{"formula": "rhombohedral Bi2O6PbTi", "sg": "R3, no. 146", "case": "+1% biaxial strain in the (0001) plane", "xc": "GGA-PBEsol", "energy relative to the unstrained structure [meV/atom]": 1.682, "average in-plane stress (σxx + σyy)/2 (tensile > 0) [GPa]": 1.900}